Calculated properties

Compound; Space group; System; Functional; Result
Ti2TaV3C4; P-3m1; at 16 GPa; PBEsol+SOC; "density of electronic states g(E) within roughly 0.2 eV on either side of the Fermi level 0.537 states/eV per atom; highest spin magnetic moment among all atomic sites 0.535 μB; highest atom-resolved orbital moment m_L in absolute value 0.001 μB"
TaMoSi2; R-3m, no. 166; -; rVV10; "density of electronic states g(E) within roughly 0.2 eV on either side of the Fermi level 0.900 states/eV per atom; avg. Fermi velocity v_F 3.685 10⁵ m/s"